rearranged form of bare monoclinic HfO2(001), then modified (O replaced by 2 Cl: 2.8 per nm²), recoil ejection of HfCl from the surface, kick along the outward normal to the group HfCl as a whole with ligands that it shared with its neighbours, which has 4 Hf-O, 1 Hf-Cl and 1 Cl-Hf bonds to the surface and whose Hf lies 3.39 Å below the highest atom, 1.06 nm² cell at 0 K by r2SCAN meta-GGA => mean length of its Hf-O bonds to the surface (before the kick) 2.04 Å, length of its Hf-Cl bond to the surface (before the kick) 2.61 Å, length of its Cl-Hf bond to the surface (before the kick) 2.59 Å, Hf-Cl bond length within the group (before the kick) 2.57 Å, total Bader charge of the group (before the kick) 1.88 e, Bader charge of the kicked Hf (before the kick) 2.56 e